AlAs, aluminum-site titanium by DD-RSH-CAM => nearest-neighbour Ti–As distance, charge state +1 2.46 Å, off-center distance of the Ti dopant, charge state +1 0.08 Å, nearest-neighbour Ti–As distance, charge state -1 2.55 Å, off-center distance of the Ti dopant, charge state -1 0.01 Å